{"compound": "Cu2ZnGeS2Se2", "space_group": "P1", "method": "DFT-PBEsol", "volume [Å³/atom]": 19.8}